the aqueous oxidation of the Si-Si bond of Si(OH)3-SiH3 (a cluster model of silicon) by H2O2 (3 further explicit waters, etchant at 1 mol/L, multistep oxidation) was studied in B3LYP-D4/C-PCM (remark: this method missed its lab check), where its ΔG at 25 °C from the lower to the upper of the two points defining the ωB97M-V barrier equals 88.2 kJ mol⁻¹.
the aqueous reaction in which H₂O₂ oxidizes Ge(OH)₃-H at its Ge–H bond (multistep oxidation in 1 M etchant with 3 extra explicit solvent waters) was studied in B3LYP-D4/C-PCM (remark: this method missed its lab check; ωB97M-V's barriers for Ge and SiGe are far above those from measured etch rates), where its ΔG at 25 °C from the lower to the upper of the two points defining the ωB97M-V barrier equals 120.1 kJ mol⁻¹.
Within B3LYP-D4/C-PCM, the aqueous cleavage of the Si-O bond of Si(CH3)3-OSi(OH)3 (a cluster model of a silylated oxide or low-k film) by water (helped by NH4⁺) (3 further explicit waters, etchant at 1 mol/L, direct path with no adduct) (remark: this method missed its lab check) is found to have a ΔG at 25 °C from the lower to the upper of the two points defining the ωB97M-V barrier of 135.1 kJ mol⁻¹.
Within B3LYP-D4/C-PCM, the breaking of the Y-O bond in a cluster model of Y₂O₃, YF₂(H₂O)-OY(OH)₂(H₂O), on reaction with HF₂⁻ in the aqueous phase (extra explicit waters: 3, etchant: 1 M, path: new group binds to the metal first) (remark: this method missed its lab check; rough, as its top isn't a saddle; the metal has fewer neighbors than in many solids, so may react far more easily than its film; the metal may hold too few waters; ωB97M-V's barriers on metals are below measured ones; forms with a further bridge, which can be much lower, were left out) is found to have a ΔG at 25 °C from the lower to the upper of the two points defining the ωB97M-V barrier of 30.1 kJ mol⁻¹.
Si–Si hydrolysis of Si(SiH₃)₂(OH)-SiH₃ (silicon cluster model, aqueous, NH₃-assisted) (with 3 extra explicit water molecules and 1 M etchant, via an associative route) was studied in B3LYP-D4/C-PCM (remark: this method missed its lab check; rough, as its top isn't a saddle), where its ΔG at 25 °C from the lower to the upper of the two points defining the ωB97M-V barrier equals 87.6 kJ mol⁻¹.
Within B3LYP-D4/C-PCM, the aqueous cleavage of the Si-H bond of SiH(GeH3)F-H (a cluster model of SiGe) by F⁻ (3 further explicit waters, etchant at 1 mol/L, associative path) (remark: this method missed its lab check) is found to have a ΔG at 25 °C from the lower to the upper of the two points defining the ωB97M-V barrier of 91.4 kJ mol⁻¹.
aqueous-phase scission of the indium–phosphorus bond in InCl₂(H₂O)-PH₂ (a molecular model for InP) by HCl (3 extra explicit H2O, [preassociated etchant] = 1 M, via initial coordination of the entering group to the metal) was studied in B3LYP-D4/C-PCM (remark: this method missed its lab check; the metal has fewer neighbors than in many solids, so may react far more easily than its film; the metal may hold too few waters; ωB97M-V's barriers on metals are below measured ones), where its ΔG at 25 °C from the lower to the upper of the two points defining the ωB97M-V barrier equals 38.6 kJ mol⁻¹.
Si–Cl bond cleavage by F⁻ in Si(SiH₃)₃–Cl (a cluster model of halogen-etched silicon) in aqueous solution (1 further explicit water, etchant at 1 mol/L, associative path) was studied in B3LYP-D4/C-PCM (remark: this method missed its lab check; rough, as its top isn't a saddle; with so few waters the separated reactants lie too high, so the etchant seems too reactive), where its ΔG at 25 °C from the lower to the upper of the two points defining the ωB97M-V barrier equals 31.3 kJ mol⁻¹.
the cleavage of the Si–Si bond in the Si cluster model Si(SiH₃)₃-SiH₃ by aqueous OH⁻ (microsolvated by 3 additional H2O, c(etchant) = 1 mol/L, direct path without an adduct) was studied in B3LYP-D4/C-PCM (remark: this method missed its lab check), where its ΔG at 25 °C from the lower to the upper of the two points defining the ωB97M-V barrier equals 84.5 kJ mol⁻¹.
Si–O bond scission in aqueous Si(OSiH₃)₂(OH)-OSiH₃, a molecular model of SiO₂, by H2O with the aid of H₃PO₄ (with 3 extra explicit water molecules and 1 M etchant, via an associative route) was studied in B3LYP-D4/C-PCM (remark: this method missed its lab check), where its ΔG at 25 °C from the lower to the upper of the two points defining the ωB97M-V barrier equals 77.4 kJ mol⁻¹.
Within B3LYP-D4/C-PCM, the breaking of the Mo-O bond in a cluster model of MoO₃, MoO₂(OH)-OMoO₂OH, on reaction with OH⁻ in the aqueous phase (1 M etchant, +3 explicit H2O, hydrolytic cleavage) (remark: this method missed its lab check; the metal has fewer neighbors than in many solids, so may react far more easily than its film; the metal may hold too few waters; ωB97M-V's barriers on metals are below measured ones; forms with a further bridge, which can be much lower, were left out) is found to have a ΔG at 25 °C from the lower to the upper of the two points defining the ωB97M-V barrier of 44.7 kJ mol⁻¹.
the cleavage of the Si–H bond in the Si(OSiH₃)₃–H cluster model of native silicon oxide by H₂F₃⁻ in aqueous solution (with 3 extra explicit water molecules and 1 M etchant, via an associative route) was studied in B3LYP-D4/C-PCM (remark: this method missed its lab check; B3LYP-D4 and ωB97M-V disagree, so the saddle may be misplaced), where its ΔG at 25 °C from the lower to the upper of the two points defining the ωB97M-V barrier equals 110.3 kJ mol⁻¹.
the breaking of the Si-O bond in a cluster model of SiO₂, Si(OH)₃-OSiH₃, on reaction with OH⁻ in the aqueous phase (with 4 extra explicit water molecules and 1 M etchant, via an associative route) was studied in B3LYP-D4/C-PCM (remark: this method missed its lab check), where its ΔG at 25 °C from the lower to the upper of the two points defining the ωB97M-V barrier equals 77.8 kJ mol⁻¹.
Within B3LYP-D4/C-PCM, the aqueous cleavage of the Si-Ge bond of SiH(GeH3)(SiH3)-GeH3 (a cluster model of SiGe) by F⁻ (3 further explicit waters, etchant at 1 mol/L, associative path) (remark: this method missed its lab check; ωB97M-V's barriers for Ge and SiGe are far above those from measured etch rates) is found to have a ΔG at 25 °C from the lower to the upper of the two points defining the ωB97M-V barrier of 115.0 kJ mol⁻¹.
the reaction of aqueous HF with Ge(SiH₃)₃-H (a cluster model of SiGe) that breaks the Ge-H bond (microsolvated by 3 additional H2O, c(etchant) = 1 mol/L, direct path without an adduct) was studied in B3LYP-D4/C-PCM (remark: this method missed its lab check; ωB97M-V's barriers for Ge and SiGe are far above those from measured etch rates), where its ΔG at 25 °C from the lower to the upper of the two points defining the ωB97M-V barrier equals 146.2 kJ mol⁻¹.
Within B3LYP-D4/C-PCM, the aqueous oxidation of the Si-Si bond of SiH(GeH3)(SiH3)-SiH3 (a cluster model of SiGe) by peracetic acid (extra explicit H2O: 3, etchant: 1 mol/L, mechanism: one-step oxidation) (remark: this method missed its lab check) is found to have a ΔG at 25 °C from the lower to the upper of the two points defining the ωB97M-V barrier of 108.8 kJ mol⁻¹.